compound & symmetry & system & theory & remark & result \\
\hline
titanium silicide (TiSi2) & Cmcm & bromine diffusing interstitially, stable site: Br in place of Si, Si pushed out, slowest path, the [010] direction & RPBE + harmonic transition-state theory on rescaled r²SCAN geometries and vibrations & not checked against measurements; the lowest interstitial has a host atom off its site, which may take a high barrier to reach; the small cell strains the saddle, raising its energy; the barrier for three-dimensional diffusion is at rougher settings; one hop wasn't confirmed by a DFT saddle, so a barrier may be higher; a lower path may have been missed; most of the impurity would be trapped at vacancies, so a measured diffusivity would be lower; reaching this path from the most stable site may cost more & log₁₀[D(100 °C)/(m² s⁻¹)] -32.0; log₁₀[D(400 °C)/(m² s⁻¹)] -20.8; log₁₀[D(800 °C)/(m² s⁻¹)] -15.7; diffusion activation energy Q (from the slope of the Arrhenius plot at 400 °C) 1.86 eV; common logarithm of the diffusion frequency factor D₀ in m²/s at 400 °C -6.9 \\
tungsten carbide (WC) & P-6m2 & nitrogen diffusing interstitially, ground state N_C with the C atom pushed out, slow axis, weakly anisotropic & r²SCAN + harmonic transition-state theory & not checked against measurements; a lower path may have been missed; most of the impurity would be trapped at vacancies, so a measured diffusivity would be lower & log₁₀[D(100 °C)/(m² s⁻¹)] -39.5; log₁₀[D(400 °C)/(m² s⁻¹)] -24.4; log₁₀[D(800 °C)/(m² s⁻¹)] -17.4; diffusion activation energy Q (from the slope of the Arrhenius plot at 400 °C) 2.51 eV; common logarithm of the diffusion frequency factor D₀ in m²/s at 400 °C -5.6 \\
one nitrogen atom introduced into the amorphous Ru80P20 structure & - & ensemble average over cells, tunneling effects ignored & RPBE + harmonic transition-state theory on rescaled r²SCAN geometries and vibrations & not checked against measurements; for H in metallic glasses such barriers are mostly above the measured ones; a learned potential made the glass; may be off by several orders of magnitude & common logarithm of the diffusion coefficient D (m² s⁻¹) at 25 °C -26.7; common logarithm of the diffusion coefficient D (m² s⁻¹) at 100 °C -22.7; common logarithm of the diffusion coefficient D (m² s⁻¹) at 400 °C -15.5 \\
an extra N atom in amorphous Ru37Ta37N26 & - & mean over cells, no tunneling & RPBE + harmonic transition-state theory on rescaled r²SCAN geometries and vibrations & not checked against measurements; exchange with the host's own atoms wasn't searched, and may be easier; for H in metallic glasses such barriers are mostly above the measured ones; a learned potential made the glass; may be off by several orders of magnitude & common logarithm of the diffusion coefficient D (m² s⁻¹) at 25 °C -40.3; common logarithm of the diffusion coefficient D (m² s⁻¹) at 100 °C -33.5; common logarithm of the diffusion coefficient D (m² s⁻¹) at 400 °C -21.5 \\
titanium silicide (Ti5Si3) & P6_3/mcm & boron diffusing interstitially, along the [001] axis of maximum diffusivity & PBEsol + harmonic transition-state theory on rescaled r²SCAN geometries and vibrations & not checked against measurements & log₁₀[D(100 °C)/(m² s⁻¹)] -44.1; log₁₀[D(400 °C)/(m² s⁻¹)] -26.9; log₁₀[D(800 °C)/(m² s⁻¹)] -18.9; diffusion activation energy Q (from the slope of the Arrhenius plot at 400 °C) 2.86 eV; common logarithm of the diffusion frequency factor D₀ in m²/s at 400 °C -5.5 \\
molybdenum silicide (MoSi2) & I4/mmm & oxygen diffusing interstitially, slowest axis ∥ [001] & RPBE + harmonic transition-state theory on rescaled r²SCAN geometries and vibrations & not checked against measurements & log₁₀[D(100 °C)/(m² s⁻¹)] -18.7; log₁₀[D(400 °C)/(m² s⁻¹)] -12.9; log₁₀[D(800 °C)/(m² s⁻¹)] -10.4; diffusion activation energy Q (from the slope of the Arrhenius plot at 400 °C) 0.94 eV; common logarithm of the diffusion frequency factor D₀ in m²/s at 400 °C -5.9 \\
ZrSi2 & Cmcm & B migration by the interstitial mechanism, at rest B takes a site of Si and pushes that atom out, in the fastest direction, along [100] & r²SCAN + harmonic transition-state theory & not checked against measurements; one saddle of the network is mostly a move of host atoms, with an assumed prefactor; an unconverged hop may be higher; most of the impurity would be trapped at vacancies, so a measured diffusivity would be lower & log₁₀[D(100 °C)/(m² s⁻¹)] -21.8; log₁₀[D(400 °C)/(m² s⁻¹)] -14.4; log₁₀[D(800 °C)/(m² s⁻¹)] -11.0; diffusion activation energy Q (from the slope of the Arrhenius plot at 400 °C) 1.23 eV; common logarithm of the diffusion frequency factor D₀ in m²/s at 400 °C -5.3 \\
tungsten carbide (W2C) & P-31m & chlorine diffusing interstitially, slowest axis ∥ [001] & RPBE + harmonic transition-state theory on rescaled r²SCAN geometries and vibrations & not checked against measurements; the barrier for three-dimensional diffusion is at rougher settings; most of the impurity would be trapped at vacancies, so a measured diffusivity would be lower; reaching this path from the most stable site may cost more & log₁₀[D(100 °C)/(m² s⁻¹)] -33.8; log₁₀[D(400 °C)/(m² s⁻¹)] -21.1; log₁₀[D(800 °C)/(m² s⁻¹)] -15.3; diffusion activation energy Q (from the slope of the Arrhenius plot at 400 °C) 2.09 eV; common logarithm of the diffusion frequency factor D₀ in m²/s at 400 °C -5.4 \\